[optB88-vdW//rev-vdW-DF2] splitting of surface-bound SiCl4 into adsorbed SiCl3 and one chlorine adatom on the silicon-terminated (110) face of Mo3Si precovered with 8.9 carbon atoms per square nanometer, 1.35 nm² surface supercell (remark: the same calculation in rev-vdW-DF2 missed its lab check on clean surfaces' barriers; the surface itself rearranges; an adsorbed state may be short-lived; may include a further rebuilding of the surface; a lower path may have been missed): Ea of the reverse step, with the products adsorbed apart as the reference = 1.76 eV
[optB88-vdW//rev-vdW-DF2] SiHCl3* → SiHCl2* + Cl* on NiSi2(111), Si-terminated, 1.7 PF3 nm⁻² precoverage, 1.15 nm² surface supercell (remark: the same calculation in rev-vdW-DF2 missed its lab check on clean surfaces' barriers; an adsorbed state may be short-lived; DFT didn't follow the whole path): Ea of the reverse step, with the products adsorbed apart as the reference = 1.55 eV